otherwise clean InP(111)A-2×2, reaction AsH3(g) + Cl* → AsH2* + HCl(g) (exchange with a surface group; the molecule's H atom bonds to the surface group's Cl atom, and the rest of the molecule stays on the surface) at a surface In atom, a neighbouring P bears H, 1.80 nm² cell by r2SCAN+rVV10 (remark: not checked against measurements; the barrier may be largely the molecule's release from another site; the saddle may be that of another motion) => activation barrier relative to the adsorbed state 1.12 eV, ΔE_TS with reactants at infinite separation as reference 0.55 eV, E_b,rev referenced to the adsorbed products 0.10 eV, overall energy barrier including desorption (largest rise from any state to a later one) 1.52 eV
monoclinic HfO2(001) on amorphous SiO2, O atom (bonded to 2 Hf at 1.90 to 1.92 Å with an angle of 141°; 2.7 Å from the defect's centre; 0.7 Å into the monoclinic HfO2 from the interface) at an O vacancy (charge 0; 3.4 Å into the monoclinic HfO2 from the interface) in a stack by PBEsol ΔSCF on HSE06 geometries (remark: atoms' shifts narrowly missed their lab check; one small model of the interface) => O 1s core-level shift (CLS) referenced to the mean binding energy within the m-HfO₂ in the absence of the defect -0.71 eV, O 1s core-level shift in the initial-state approximation, referenced to the average over interior sites of defect-free m-HfO₂ -0.72 eV, core-hole screening contribution to the O 1s binding energy shift, referenced to the average over interior sites of defect-free m-HfO₂ 0.01 eV
Si(110) with a single hydrogen atom chemisorbed on each first-layer silicon atom, etch step (*Si)(*SiH)Si(OH)2 + H2O(g) + H2O(g) → (*Si)Si(OH)3 + *SiH2 + H2O(g) (H2O breaking the Si-Si chain bond, with a second H2O as the proton's relay; once the site has reacted with 1 H2O), 1.25 nm² cell by transition-state theory on rev-vdW-DF2//r2SCAN+rVV10 (remark: r2SCAN+rVV10 missed its lab check on barriers) => log10 of the forward rate constant (s⁻¹) at 25 °C, starting from the adsorbed reactant -18.0, log10 of the forward rate constant (s⁻¹) at 250 °C, starting from the adsorbed reactant -5.6, log10 of the forward rate constant (s⁻¹) at 600 °C, starting from the adsorbed reactant 1.0
HfN in Fm-3m, interstitial He, most stable site, He next to 4 N and 4 Hf by DFT-r2SCAN => shortest He-N interatomic distance 2.02 Å, shortest He-Hf interatomic distance 2.07 Å, d(He–nearest ideal N site) 1.95 Å
4H-SiC in P6₃mc, no. 186, Vac_C-Ge_Si associate, on the hexagonal site of Si and the quasi-cubic site of C, net spin 1 μB at charge +1 and 0 μB at charge 0 by DD-r2SCAN (remark: a lower electronic state was found; such values missed their lab check) => full width at half maximum of the emission band at 0 K for electron capture at charge +1 0.39 eV, PL band width W(0 K) for hole capture by the 0 state 0.42 eV
clean Mo(110), band of the antisymmetric Mo-N stretch of N bonded to C and three Mo (the lower in wavenumber of 2 such; one mode per cell) at the reacting site after the step NMe2* → NMe* + CH3* (earlier: NMe2 is adsorbed alone), 1.1 nm² cell by r2SCAN+rVV10 (remark: not checked against measurements; the product may have lower forms) => infrared intensity per cell for polarization perpendicular to the surface 0.0 km/mol
isolated Ta adatom at the A-type step (square microfacet) of Hf(0001) by transition-state theory on RPBE with PBEsol's prefactor (remark: the same calculation in r2SCAN+rVV10 missed its lab check on barriers; functionals disagree on its spin; the slab's magnetism may be an artefact) => interlayer mass-transport rate per path, hopping mechanism, downward, at 25 °C 2e-19 s⁻¹, interlayer mass-transport rate per path, hopping mechanism, downward, at 100 °C 3.1e-13 s⁻¹, interlayer mass-transport rate per path, hopping mechanism, downward, at 250 °C 3.5e-06 s⁻¹, interlayer mass-transport rate per path, hopping mechanism, downward, at 400 °C 0.028 s⁻¹
reaction HCOOH* → HCOO* + H* on Ru(101̄5) precovered with 0.6 p-cymene per nm², 1.69 nm² cell, cymene: p-cymene by rev-vdW-DF2 (remark: this method missed its lab check on clean surfaces' barriers; the search may have missed a lower arrangement of the layer) => reverse E_a relative to isolated adsorbed products 1.76 eV
outward C diffusion at ZrSi₂(021) (Si-terminated), axes c < a < b, 1.6 C atoms/nm², from its most stable site 2.58 to 5.16 Å deep to that up to 2.58 Å deep by rev-vdW-DF2 + harmonic transition-state theory (remark: not checked against measurements) => decimal logarithm of the rate constant k in reciprocal seconds at 200 °C 4.4, decimal logarithm of the rate constant k in reciprocal seconds at 300 °C 5.9, decimal logarithm of the rate constant k in reciprocal seconds at 400 °C 7.0
Si₂N₂O in Cmc2₁, no. 36, O_N-C_N associate, charge +1, spin 1/2, about C1 symmetry, nucleus: Si with 1 O at 1.62 Å, 2 N at 1.71 to 1.73 Å and 1 C at 1.82 Å, 1.82 Å from the atom with the most spin by PBEsol on HSE06 geometries => ∫(ρ↑ − ρ↓) dV over the atom's Voronoi cell 0.014 electrons
amorphous In-Ga-Zn oxide (In:Ga:Zn = 1:3:6), Zn atom (bonded to 4 O; 3.50 Å from the defect) at interstitial H (charge -1; as a hydroxyl; nearest metals Zn at 2.4 Å, Ga at 2.4 Å, Zn at 2.5 Å, Zn at 2.6 Å and Ga at 2.6 Å) by HSE06 on r2SCAN geometries (remark: such values missed their lab check; a learned potential made the glass; metals trap two of the electrons, and in HSE06 such forms are almost never as stable as charge +1; includes a lasting rearrangement of the glass) => zinc-67 quadrupolar coupling C_Q 34.2 MHz
WS₂ (tungsten sulfide) in P6₃/mmc, no. 194, 2H polytype, in shear on (10-10) along [-12-10], other stresses relaxed by r2SCAN+rVV10 (remark: past the first instability in r2SCAN+rVV10) => stored elastic energy under 14% shear deformation 99.6 meV/atom, stored elastic energy under 17.5% shear deformation 147.9 meV/atom, stored elastic energy under 21% shear deformation 200.1 meV/atom, stored elastic energy under 24.5% shear deformation 252.9 meV/atom, stored elastic energy under 28% shear deformation 303.5 meV/atom